Relaxed structures from a DFT study of an As vacancy near the interface of HfO2 on Ga-terminated GaAs(001)

They can include metastable forms and reference structures, such as a clean host or a free molecule. Learned potentials proposed many of the starting structures, and made any amorphous part.

A periodic cell (As39Ga48H2Hf38O87, charge -1), relaxed in r2SCAN:
214
Lattice="11.3358 0 0 0 11.3358 0 0.2078 -0.655 27.7449" pbc="T T T"
Ga 8.313 0.34 0.247
Ga 3.38 10.84 0.228
Ga 5.527 8.3 0.256
Ga 11.086 3.03 0.384
Ga 5.936 2.656 0.453
Ga 2.537 5.515 0.465
Ga 0.421 8.132 0.597
Ga 8.712 5.556 0.799
As 7.214 9.746 1.551
As 4.373 1.248 1.684
As 9.959 1.347 1.754
As 4.237 6.84 1.756
As 1.7 9.788 1.785
As 1.376 4.035 1.907
As 7.191 4.113 1.961
As 10.156 7.004 2.041
Ga 5.821 11.121 3.117
Ga 0.145 11.223 3.106
Ga 2.951 2.635 3.188
Ga 8.604 8.488 3.2
Ga 8.632 2.687 3.33
Ga 5.717 5.552 3.25
Ga 2.94 8.289 3.272
Ga 0.14 5.513 3.432
As 7.174 1.229 4.618
As 1.521 1.255 4.604
As 4.326 4.1 4.637
As 7.182 6.99 4.596
As 4.394 9.719 4.616
As 10.071 9.845 4.599
As 10.034 4.092 4.769
As 1.587 6.922 4.776
Ga 8.63 -0.121 6.043
Ga 5.774 2.679 6.043
Ga 2.939 11.147 6.006
Ga 0.192 2.683 6.134
Ga 8.556 5.554 6.072
Ga 5.759 8.292 6.113
Ga 0.107 8.387 6.061
Ga 2.992 5.499 6.193
As 4.328 1.253 7.397
As 7.204 9.765 7.417
As 10.045 1.28 7.477
As 7.148 4.14 7.492
As 10.015 6.963 7.452
As 1.521 9.779 7.496
As 1.645 4.035 7.605
As 4.442 6.83 7.66
Ga 5.794 -0.118 8.785
Ga 0.087 5.482 8.827
Ga 0.075 -0.137 8.928
Ga 8.601 2.707 8.854
Ga 2.985 8.377 8.907
Ga 8.586 8.381 8.86
Ga 3.174 2.648 9.106
Ga 5.798 5.324 9.292
As 7.024 1.426 10.218
As 1.451 6.95 10.238
As 1.528 1.29 10.26
As 9.97 4.196 10.298
As 7.216 7.054 10.346
As 4.35 9.895 10.281
As 9.858 9.868 10.292
Ga 5.167 3.163 10.686
Ga 0.162 2.792 11.586
Ga 11.296 8.389 11.606
Ga 5.762 8.504 11.693
Ga 2.976 0.02 11.759
Ga 8.361 -0.036 11.764
Ga 8.569 5.629 11.789
Ga 2.622 5.774 12
As 10.04 1.402 12.894
As 4.456 1.688 12.889
As 1.493 9.745 12.874
As 7.042 4.175 12.98
As 4.377 7.019 13.061
As 9.924 7.083 13.192
As 1.418 4.111 13.3
As 6.963 9.886 13.33
Ga 11.111 10.92 14.041
Ga 8.541 2.755 14.211
Ga 2.762 8.323 14.375
Ga 5.966 0.555 14.528
Ga 5.656 5.466 14.479
Ga 0.198 5.916 14.547
Ga 3.303 3.022 14.58
Ga 8.607 8.581 14.682
O 7.63 1.296 14.873
O 9.769 9.995 14.947
O 1.649 6.981 15.088
O 4.287 4.439 15.3
H 3.388 9.252 15.438
O 0.52 -0.095 15.714
O 9 3.036 16.042
O 3.088 2.05 16.098
O 5.95 6.117 16.198
O 11.037 5.515 16.316
O 5.771 0.981 16.377
O 8.214 7.857 16.379
O 10.931 8.168 16.488
O 5.504 9.149 16.844
Hf 10.443 10.22 16.939
Hf 1.636 0.959 16.976
Hf 7.8 1.493 16.971
O 3.301 -0.19 17.137
O 0.748 2.81 17.104
Hf 1.438 7.052 17.149
O 8.72 -0.158 17.201
Hf 4.23 5.277 17.244
O 3.5 7.291 17.189
Hf 10.374 3.846 17.283
Hf 6.392 7.595 17.514
O 2.196 5.166 17.62
O 1.711 9.013 17.799
Hf 4.532 1.403 17.911
Hf 9.739 7.337 17.854
Hf 3.807 9.374 17.884
O 11.352 0.319 18.168
O 4.063 3.48 18.236
O 9.248 5.331 18.324
O 6.524 1.955 18.618
O 9.141 2.362 18.561
O 5.347 6.05 18.726
O 10.289 9.176 18.73
Hf 1.975 3.568 18.831
O 2.463 1.546 18.922
O 0.211 6.965 18.868
O 7.926 7.799 18.908
O 4.9 -0.187 19.13
O 11.25 3.845 19.195
O 5.042 8.447 19.359
Hf 0.864 8.977 19.657
Hf 10.591 1.159 19.838
O 2.715 10.074 20.047
O 2.547 7.324 20.059
Hf 9.617 4.71 20.199
Hf 7.645 2.125 20.273
O 8.829 0.463 20.422
Hf 4.521 6.749 20.532
O 2.28 4.593 20.566
O 0.211 10.757 20.662
O 7.704 4.116 20.829
Hf 7.927 8.049 20.848
Hf 4.877 9.989 20.787
Hf 2.29 0.425 21.147
O 0.799 1.883 21.052
O 9.724 2.754 21.093
O 9.266 6.539 21.119
O 5.038 4.747 21.31
O 6.776 9.7 21.287
O 6.449 6.804 21.362
O 11.156 5.089 21.545
Hf 1.452 6.398 21.489
O 0.459 8.188 21.522
O 9.252 9.4 21.627
O 3.488 2.175 21.695
O 6.72 1.163 21.79
O 4.384 8.352 21.958
O 4.151 -0.076 22.135
Hf 3.393 4.058 22.22
Hf 8.074 -0.37 22.264
Hf 6.684 4.956 22.435
O 3.227 6.215 22.435
Hf 11.261 3.126 22.454
Hf 11.068 9.859 22.631
O 1.619 10.749 22.758
Hf 10.042 6.311 23.098
O 9.898 0.184 23.168
O 1.64 3.886 23.227
O 7.984 6.255 23.349
Hf 4.729 1.464 23.377
O 0.69 6.432 23.536
O 6.384 3.05 23.574
O 9.915 4.244 23.56
O 10.107 8.323 23.738
Hf 4.158 7.642 23.85
O 0.343 1.963 24.021
O 5.573 5.635 24.055
O 7.639 10.279 24.073
O 3.925 3.404 24.183
O 4.357 9.778 24.428
O 2.994 1.105 24.495
O 2.308 8.296 24.548
O 6.038 8 24.574
Hf 2.422 10.384 24.713
O 5.892 0.72 24.843
O 11.511 10.22 24.784
Hf 1.932 2.909 25.078
Hf 10.561 0.705 25.153
O 3.355 6.122 25.236
O 9.147 2.156 25.32
Hf 7.135 2.353 25.34
O 9.633 6.291 25.303
Hf 7.397 6.534 25.296
Hf 6.168 9.862 25.302
Hf 1.409 6.557 25.428
O 7.764 4.395 25.524
Hf 9.857 4.254 25.59
O 0.617 4.565 25.582
Hf 9.915 8.776 25.644
Hf 4.761 4.691 25.693
O 7.996 8.353 26.122
O 0.531 1.78 26.456
O 9.582 10.661 26.472
O 3.1 3.859 26.646
O 11.442 7.904 26.572
O 2.5 10.619 26.63
O 5.745 3.058 26.663
O 5.865 6.226 26.699
O 7.311 0.893 27.204
O 5.091 9.242 27.177
H 8.263 5.882 27.511
O 1.782 6.273 27.527
O 10.054 3.711 27.585

A periodic cell (As39Ga48H2Hf38O87, net moment 1 μB), relaxed in r2SCAN:
214
Lattice="11.3358 0 0 0 11.3358 0 0.2078 -0.655 27.7449" pbc="T T T"
Ga 8.316 0.365 0.247
Ga 5.524 8.317 0.244
Ga 3.379 10.871 0.209
Ga 5.934 2.686 0.448
Ga 11.078 3.059 0.376
Ga 2.527 5.549 0.464
Ga 0.413 8.168 0.584
Ga 8.69 5.583 0.771
As 7.203 9.774 1.543
As 4.36 1.288 1.666
As 9.96 1.379 1.753
As 4.221 6.894 1.764
As 1.682 9.841 1.761
As 1.357 4.073 1.906
As 7.18 4.149 1.956
As 10.127 7.042 2.006
Ga 5.814 11.169 3.081
Ga 0.144 11.261 3.105
Ga 2.94 2.673 3.17
Ga 5.706 5.596 3.234
Ga 8.6 8.525 3.183
Ga 8.627 2.721 3.31
Ga 2.924 8.373 3.258
Ga 0.101 5.559 3.398
As 7.192 1.239 4.593
As 1.518 1.302 4.608
As 4.322 4.131 4.615
As 7.174 7.034 4.582
As 4.371 9.834 4.607
As 10.059 9.884 4.594
As 1.53 7.003 4.712
As 10.01 4.134 4.756
Ga 5.794 2.683 5.98
Ga 5.769 8.409 6.035
Ga 2.943 -0.081 6.061
Ga 8.636 -0.095 6.057
Ga 0.164 2.717 6.108
Ga 2.924 5.57 6.066
Ga 8.539 5.597 6.064
Ga 0.084 8.442 6.061
As 9.988 7.001 7.444
As 7.187 9.813 7.436
As 10.044 1.319 7.497
As 4.377 1.378 7.463
As 1.604 4.134 7.515
As 7.152 4.108 7.457
As 4.352 6.974 7.463
As 1.522 9.833 7.495
Ga 5.776 -0.085 8.828
Ga 0.069 5.524 8.797
Ga 0.168 -0.031 8.937
Ga 8.6 2.723 8.898
Ga 5.442 5.238 8.866
Ga 8.503 8.333 8.866
Ga 2.957 8.4 8.891
Ga 3.439 3.157 8.978
As 1.757 1.512 10.19
As 1.495 6.9 10.229
As 7.027 6.857 10.23
As 9.925 9.813 10.247
As 7.138 1.317 10.297
As 10.014 4.182 10.294
As 4.37 9.856 10.28
Ga 0.227 2.773 11.588
Ga 5.618 2.778 11.61
Ga 11.316 8.319 11.582
Ga 2.947 -0.024 11.676
Ga 8.545 5.602 11.684
Ga 5.776 8.417 11.674
Ga 8.468 -0.178 11.77
Ga 2.696 5.648 11.933
As 1.487 9.713 12.831
As 10.097 1.338 12.866
As 4.356 6.982 13.043
As 7.126 4.179 13.08
As 4.366 1.366 13.177
As 9.916 7.011 13.151
As 1.454 4.075 13.31
As 7.033 9.771 13.311
Ga 11.146 10.874 14.059
Ga 8.584 2.608 14.224
Ga 2.755 8.303 14.359
Ga 5.593 5.464 14.49
Ga 0.213 5.867 14.528
Ga 6.003 0.313 14.675
Ga 3.275 2.978 14.658
Ga 8.665 8.506 14.694
O 7.617 1.209 14.898
O 9.792 9.953 14.948
O 1.626 6.982 15.069
O 4.286 4.394 15.316
H 3.399 9.239 15.403
O 0.555 -0.139 15.724
O 9.019 2.971 16.028
O 3.117 2.037 16.193
O 5.936 6.099 16.192
O 11.059 5.455 16.286
O 8.212 7.81 16.38
O 5.817 0.859 16.471
O 10.906 8.118 16.491
O 5.484 9.13 16.852
Hf 1.646 0.912 17.018
Hf 7.823 1.448 17.01
Hf 10.465 10.179 16.951
O 0.752 2.763 17.114
Hf 1.417 7.019 17.143
O 3.318 -0.223 17.171
O 8.742 -0.206 17.216
O 3.481 7.27 17.188
Hf 10.384 3.809 17.282
Hf 4.228 5.255 17.269
Hf 6.388 7.582 17.515
O 2.195 5.135 17.614
O 1.687 8.99 17.785
Hf 9.724 7.316 17.883
Hf 3.783 9.33 17.911
Hf 4.546 1.386 17.956
O 11.361 0.282 18.181
O 4.072 3.473 18.277
O 9.247 5.303 18.312
O 6.544 1.967 18.635
O 9.162 2.328 18.555
O 5.347 6.051 18.726
O 10.292 9.148 18.742
Hf 1.978 3.546 18.845
O 0.207 6.931 18.863
O 7.914 7.799 18.912
O 2.469 1.52 18.957
O 4.91 -0.161 19.195
O 11.257 3.84 19.188
O 5.044 8.443 19.371
Hf 0.871 8.956 19.666
Hf 10.59 1.133 19.848
O 2.718 10.055 20.032
O 2.543 7.319 20.056
Hf 9.621 4.702 20.196
Hf 7.651 2.119 20.3
O 8.826 0.449 20.431
Hf 4.52 6.741 20.547
O 2.284 4.585 20.567
O 0.215 10.737 20.661
O 7.712 4.114 20.839
Hf 4.884 9.979 20.81
Hf 7.927 8.045 20.857
Hf 2.302 0.421 21.133
O 0.799 1.869 21.054
O 9.727 2.743 21.084
O 9.269 6.535 21.105
O 5.042 4.744 21.311
O 6.776 9.688 21.321
O 6.447 6.8 21.362
O 11.157 5.081 21.539
Hf 1.452 6.384 21.492
O 0.452 8.171 21.523
O 9.253 9.394 21.635
O 3.494 2.169 21.696
O 6.727 1.156 21.809
O 4.378 8.34 21.966
O 4.145 -0.085 22.149
Hf 3.398 4.051 22.224
Hf 8.081 -0.378 22.283
Hf 6.686 4.954 22.44
O 3.23 6.207 22.433
Hf 11.264 3.119 22.451
Hf 11.074 9.855 22.631
O 1.622 10.746 22.749
Hf 10.043 6.314 23.091
O 9.911 0.19 23.159
O 1.64 3.886 23.221
O 7.985 6.264 23.344
Hf 4.725 1.459 23.384
O 9.912 4.243 23.547
O 0.691 6.424 23.531
O 6.376 3.053 23.573
O 10.114 8.321 23.74
Hf 4.159 7.638 23.858
O 0.348 1.969 24.026
O 5.572 5.642 24.057
O 7.673 10.278 24.103
O 3.919 3.409 24.192
O 4.358 9.774 24.431
O 2.994 1.109 24.496
O 2.303 8.299 24.541
O 6.045 8.004 24.571
Hf 2.423 10.388 24.7
O 5.898 0.716 24.844
O 11.51 10.228 24.78
Hf 1.931 2.92 25.081
Hf 10.564 0.71 25.151
O 3.346 6.126 25.236
O 9.146 2.158 25.309
Hf 7.136 2.358 25.336
O 9.634 6.286 25.296
Hf 7.4 6.534 25.296
Hf 6.171 9.863 25.302
Hf 1.4 6.571 25.422
O 7.764 4.397 25.518
Hf 9.861 4.253 25.574
O 0.62 4.57 25.582
Hf 9.902 8.793 25.639
Hf 4.756 4.698 25.694
O 7.993 8.35 26.134
O 0.526 1.796 26.459
O 9.585 10.675 26.481
O 11.431 7.921 26.561
O 2.491 10.634 26.617
O 5.742 3.069 26.657
O 3.1 3.876 26.662
O 5.855 6.237 26.701
O 7.319 0.924 27.214
O 5.093 9.266 27.175
H 8.228 5.906 27.491
O 1.776 6.304 27.526
O 10.039 3.732 27.58

A periodic cell (As39Ga48H2Hf38O87, net moment 1 μB), relaxed in r2SCAN:
214
Lattice="11.3358 0 0 0 11.3358 0 0.2078 -0.655 27.7449" pbc="T T T"
Ga 8.31 0.338 0.244
Ga 5.521 8.296 0.248
Ga 3.378 10.84 0.219
Ga 5.924 2.652 0.445
Ga 11.076 3.033 0.379
Ga 2.526 5.518 0.464
Ga 0.411 8.135 0.591
Ga 8.699 5.558 0.786
As 7.204 9.743 1.552
As 4.368 1.242 1.685
As 9.951 1.35 1.752
As 4.224 6.852 1.758
As 1.688 9.797 1.774
As 1.361 4.039 1.909
As 7.17 4.121 1.946
As 10.142 7.006 2.033
Ga 5.812 11.114 3.115
Ga 0.138 11.225 3.095
Ga 2.942 2.635 3.173
Ga 5.705 5.562 3.239
Ga 8.596 8.488 3.196
Ga 8.604 2.69 3.304
Ga 2.927 8.31 3.262
Ga 0.12 5.518 3.424
As 7.168 1.225 4.612
As 1.518 1.254 4.596
As 4.32 4.101 4.623
As 7.166 6.995 4.6
As 4.383 9.726 4.635
As 10.06 9.85 4.594
As 9.986 4.1 4.746
As 1.569 6.943 4.755
Ga 8.62 -0.126 6.04
Ga 5.771 2.681 6.018
Ga 2.935 11.168 6.021
Ga 0.138 2.671 6.068
Ga 2.978 5.517 6.142
Ga 8.53 5.562 6.075
Ga 5.753 8.29 6.125
Ga 0.097 8.4 6.052
As 4.337 1.295 7.419
As 9.988 6.984 7.438
As 7.178 9.79 7.433
As 10.054 1.266 7.468
As 1.547 4.088 7.493
As 7.147 4.1 7.501
As 1.53 9.775 7.495
As 4.422 6.795 7.662
Ga 5.777 -0.091 8.818
Ga 11.393 5.512 8.801
Ga 0.104 -0.131 8.921
Ga 8.634 2.69 8.851
Ga 3.072 2.775 8.939
Ga 2.984 8.362 8.902
Ga 8.556 8.377 8.852
Ga 5.749 5.219 9.262
As 1.58 1.348 10.239
As 1.457 6.931 10.223
As 7.123 1.37 10.251
As 9.991 4.19 10.286
As 7.171 6.998 10.317
As 9.886 9.837 10.278
As 4.363 9.872 10.278
Ga 5.67 3.177 11.22
Ga 0.184 2.799 11.587
Ga 11.327 8.378 11.595
Ga 2.997 0.018 11.709
Ga 8.622 5.665 11.738
Ga 5.777 8.482 11.694
Ga 8.42 -0.104 11.774
Ga 2.634 5.732 11.957
As 10.081 1.37 12.875
As 4.453 1.648 12.931
As 1.518 9.752 12.854
As 4.36 7.007 13.029
As 7.142 4.245 13.051
As 9.944 7.089 13.188
As 1.425 4.11 13.295
As 6.984 9.857 13.33
Ga 11.14 10.898 14.051
Ga 8.588 2.68 14.209
Ga 2.77 8.322 14.371
Ga 5.603 5.494 14.479
Ga 0.212 5.915 14.547
Ga 5.979 0.506 14.555
Ga 3.285 3.025 14.586
Ga 8.623 8.569 14.699
O 7.637 1.265 14.867
O 9.782 9.987 14.942
O 1.654 6.99 15.081
O 4.281 4.431 15.294
H 3.431 9.25 15.409
O 0.543 -0.122 15.718
O 9.013 3.02 16.02
O 3.09 2.024 16.073
O 5.946 6.117 16.186
O 11.055 5.493 16.301
O 5.783 0.959 16.382
O 8.214 7.843 16.38
O 10.925 8.151 16.486
O 5.501 9.146 16.854
Hf 10.455 10.207 16.946
Hf 1.646 0.946 16.982
Hf 7.813 1.481 16.98
O 3.315 -0.2 17.138
O 0.76 2.799 17.099
O 8.727 -0.173 17.194
Hf 1.438 7.044 17.152
O 3.5 7.287 17.187
Hf 10.385 3.832 17.281
Hf 4.231 5.269 17.253
Hf 6.387 7.593 17.521
O 2.201 5.158 17.624
O 1.709 9.008 17.794
Hf 4.543 1.387 17.923
Hf 9.737 7.332 17.865
Hf 3.803 9.367 17.903
O 11.356 0.313 18.164
O 4.066 3.466 18.225
O 9.256 5.321 18.314
O 9.15 2.351 18.542
O 6.535 1.943 18.616
O 5.349 6.043 18.723
O 10.295 9.169 18.732
Hf 1.978 3.558 18.838
O 2.474 1.536 18.919
O 0.213 6.955 18.864
O 7.924 7.798 18.909
O 4.907 -0.195 19.14
O 11.256 3.84 19.188
O 5.05 8.438 19.364
Hf 0.872 8.968 19.662
Hf 10.595 1.145 19.839
O 2.721 10.066 20.04
O 2.546 7.32 20.056
Hf 9.619 4.705 20.195
Hf 7.651 2.117 20.28
O 8.831 0.454 20.417
Hf 4.521 6.74 20.539
O 2.286 4.588 20.564
O 0.218 10.748 20.658
O 7.709 4.111 20.829
Hf 4.883 9.979 20.799
Hf 7.928 8.043 20.852
O 0.804 1.878 21.044
Hf 2.294 0.417 21.147
O 9.728 2.745 21.08
O 9.268 6.534 21.112
O 5.039 4.741 21.307
O 6.779 9.691 21.299
O 6.449 6.796 21.36
O 11.157 5.08 21.539
Hf 1.452 6.388 21.49
O 0.46 8.179 21.521
O 9.255 9.394 21.627
O 3.488 2.168 21.695
O 6.728 1.158 21.79
O 4.382 8.344 21.96
O 4.152 -0.082 22.137
Hf 3.396 4.05 22.223
Hf 8.08 -0.376 22.268
Hf 6.684 4.949 22.435
O 3.229 6.208 22.433
Hf 11.262 3.117 22.451
Hf 11.07 9.851 22.631
O 1.621 10.741 22.755
Hf 10.041 6.305 23.095
O 9.905 0.183 23.161
O 1.638 3.881 23.222
O 7.983 6.251 23.345
Hf 4.723 1.457 23.384
O 0.69 6.423 23.532
O 6.377 3.044 23.572
O 9.912 4.236 23.551
O 10.108 8.315 23.736
Hf 4.156 7.634 23.854
O 0.344 1.959 24.021
O 5.571 5.629 24.055
O 7.652 10.272 24.079
O 3.918 3.4 24.188
O 4.356 9.77 24.43
O 2.992 1.099 24.497
O 2.304 8.29 24.547
O 6.039 7.994 24.571
Hf 2.421 10.378 24.711
O 5.894 0.711 24.842
O 11.508 10.216 24.781
Hf 1.928 2.908 25.078
Hf 10.56 0.701 25.151
O 3.349 6.116 25.236
O 9.144 2.149 25.315
Hf 7.134 2.348 25.335
O 9.631 6.281 25.299
Hf 7.396 6.527 25.294
Hf 6.171 9.855 25.299
Hf 1.403 6.555 25.425
O 7.761 4.388 25.523
Hf 9.857 4.245 25.581
O 0.615 4.559 25.58
Hf 9.908 8.775 25.641
Hf 4.757 4.686 25.694
O 7.991 8.346 26.125
O 0.525 1.779 26.457
O 9.58 10.659 26.474
O 11.434 7.903 26.569
O 2.493 10.619 26.628
O 5.737 3.05 26.657
O 3.097 3.857 26.654
O 5.86 6.221 26.7
O 7.307 0.891 27.208
O 5.09 9.242 27.177
H 8.25 5.891 27.506
O 1.773 6.274 27.528
O 10.044 3.713 27.583

A periodic cell (As39Ga48H2Hf38O87, net moment 1 μB), relaxed in r2SCAN:
214
Lattice="11.3358 0 0 0 11.3358 0 0.2078 -0.655 27.7449" pbc="T T T"
Ga 8.306 0.36 0.24
Ga 5.519 8.312 0.239
Ga 3.368 10.858 0.204
Ga 5.914 2.679 0.437
Ga 11.063 3.052 0.375
Ga 2.519 5.535 0.456
Ga 0.405 8.158 0.579
Ga 8.685 5.583 0.771
As 7.196 9.774 1.543
As 4.345 1.278 1.661
As 9.939 1.374 1.754
As 4.215 6.876 1.75
As 1.673 9.825 1.763
As 1.346 4.063 1.902
As 7.157 4.15 1.939
As 10.127 7.037 2.013
Ga 0.127 11.25 3.095
Ga 5.803 11.171 3.078
Ga 2.912 2.649 3.165
Ga 5.701 5.597 3.228
Ga 2.915 8.337 3.243
Ga 8.598 8.528 3.179
Ga 8.588 2.72 3.294
Ga 0.104 5.552 3.401
As 1.491 1.278 4.608
As 7.159 1.256 4.608
As 4.308 4.12 4.593
As 7.171 7.037 4.582
As 4.357 9.807 4.575
As 10.049 9.882 4.6
As 9.982 4.125 4.726
As 1.545 6.977 4.734
Ga 2.922 -0.136 6.033
Ga 8.615 -0.084 6.049
Ga 5.719 2.683 5.999
Ga 8.563 5.608 6.044
Ga 5.774 8.437 6.019
Ga 0.106 2.697 6.084
Ga 2.928 5.502 6.083
Ga 0.087 8.43 6.056
As 4.315 1.318 7.439
As 7.176 9.841 7.449
As 10.007 1.312 7.511
As 1.533 4.096 7.487
As 7.168 4.099 7.452
As 4.329 6.999 7.457
As 10 7.003 7.453
As 1.508 9.806 7.507
Ga 5.999 5.796 8.702
Ga 0.111 5.555 8.825
Ga 8.594 8.437 8.848
Ga 0.092 -0.1 8.938
Ga 5.76 -0.052 8.852
Ga 8.592 2.718 8.956
Ga 3.094 2.85 8.976
Ga 2.915 8.379 8.954
As 1.601 1.356 10.241
As 7.008 1.447 10.34
As 10.041 4.185 10.299
As 1.619 6.774 10.3
As 9.935 9.818 10.317
As 4.368 9.857 10.289
As 7.216 7.049 10.358
Ga 0.228 2.779 11.64
Ga 5.413 3.083 11.589
Ga 11.395 8.255 11.587
Ga 2.958 -0.043 11.713
Ga 3.191 5.214 11.673
Ga 8.622 5.581 11.743
Ga 8.408 -0.098 11.784
Ga 5.739 8.466 11.762
As 10.081 1.352 12.886
As 1.502 9.697 12.854
As 4.344 6.944 13.019
As 4.374 1.435 13.135
As 7.127 4.22 13.101
As 1.565 4.095 13.24
As 9.97 7.008 13.181
As 7.039 9.807 13.344
Ga 11.147 10.874 14.053
Ga 8.583 2.646 14.231
Ga 2.793 8.276 14.351
Ga 5.604 5.513 14.508
Ga 0.306 5.827 14.485
Ga 5.999 0.37 14.649
Ga 3.269 2.986 14.673
Ga 8.678 8.5 14.709
O 7.615 1.246 14.896
O 9.8 9.951 14.947
O 1.655 6.981 15.078
O 4.307 4.399 15.326
H 3.434 9.219 15.396
O 0.555 -0.131 15.719
O 9.024 2.986 16.036
O 3.13 2.04 16.209
O 11.115 5.42 16.243
O 5.944 6.106 16.221
O 8.211 7.822 16.397
O 5.814 0.87 16.455
O 10.898 8.11 16.498
O 5.486 9.132 16.861
Hf 10.471 10.181 16.948
Hf 1.649 0.909 17.017
Hf 7.826 1.458 17.005
O 0.761 2.758 17.123
Hf 1.416 7.011 17.139
O 3.318 -0.226 17.166
O 8.751 -0.195 17.204
O 3.48 7.267 17.2
Hf 10.404 3.825 17.267
Hf 4.233 5.251 17.277
Hf 6.385 7.59 17.535
O 2.2 5.132 17.625
O 1.681 8.989 17.779
Hf 4.547 1.387 17.949
Hf 9.719 7.336 17.904
Hf 3.78 9.327 17.906
O 11.367 0.281 18.181
O 4.076 3.47 18.289
O 9.262 5.314 18.298
O 6.544 1.964 18.628
O 9.159 2.329 18.56
O 5.346 6.049 18.742
O 10.295 9.162 18.747
Hf 1.982 3.54 18.847
O 0.205 6.932 18.867
O 7.91 7.812 18.932
O 2.473 1.512 18.961
O 4.912 -0.163 19.19
O 11.258 3.844 19.185
O 5.042 8.442 19.373
Hf 0.873 8.958 19.663
Hf 10.587 1.136 19.842
O 2.717 10.054 20.03
O 2.54 7.322 20.058
Hf 9.623 4.701 20.185
Hf 7.651 2.12 20.292
O 8.825 0.449 20.432
Hf 4.514 6.741 20.548
O 2.279 4.585 20.57
O 0.217 10.74 20.662
O 7.71 4.116 20.831
Hf 4.881 9.981 20.806
Hf 7.92 8.042 20.876
O 0.796 1.873 21.049
Hf 2.297 0.421 21.128
O 9.725 2.746 21.082
O 9.267 6.533 21.101
O 5.037 4.739 21.313
O 6.77 9.688 21.331
O 6.437 6.798 21.371
O 11.152 5.078 21.538
Hf 1.448 6.385 21.489
O 0.449 8.172 21.522
O 9.249 9.397 21.636
O 3.487 2.169 21.698
O 6.725 1.159 21.805
O 4.37 8.343 21.967
O 4.14 -0.085 22.147
Hf 3.392 4.052 22.223
Hf 8.078 -0.373 22.281
Hf 11.259 3.117 22.449
Hf 6.683 4.95 22.435
O 3.225 6.207 22.434
Hf 11.071 9.855 22.628
O 1.618 10.747 22.75
Hf 10.039 6.309 23.087
O 9.907 0.192 23.158
O 1.635 3.884 23.224
O 7.982 6.264 23.339
Hf 4.72 1.458 23.38
O 9.906 4.24 23.547
O 0.686 6.421 23.53
O 6.374 3.053 23.57
O 10.109 8.317 23.736
Hf 4.155 7.638 23.855
O 0.342 1.967 24.026
O 5.571 5.64 24.057
O 7.674 10.278 24.104
O 3.917 3.407 24.189
O 4.354 9.774 24.434
O 2.99 1.107 24.499
O 2.299 8.296 24.54
O 6.043 8.004 24.565
Hf 2.419 10.385 24.697
O 5.896 0.714 24.838
O 11.502 10.224 24.779
Hf 10.557 0.707 25.148
Hf 1.926 2.914 25.078
O 3.342 6.123 25.236
O 9.14 2.156 25.312
Hf 7.131 2.357 25.33
O 9.627 6.284 25.296
Hf 7.395 6.532 25.291
Hf 6.171 9.861 25.299
Hf 1.396 6.567 25.419
O 7.759 4.397 25.521
Hf 9.857 4.252 25.573
O 0.613 4.567 25.583
Hf 9.897 8.789 25.635
Hf 4.751 4.696 25.689
O 7.986 8.349 26.133
O 0.517 1.792 26.461
O 9.579 10.671 26.479
O 5.732 3.064 26.649
O 11.425 7.915 26.559
O 2.477 10.626 26.618
O 3.094 3.866 26.657
O 5.853 6.236 26.698
O 7.304 0.917 27.213
O 5.086 9.259 27.175
H 8.229 5.915 27.498
O 1.77 6.295 27.525
O 10.031 3.731 27.582
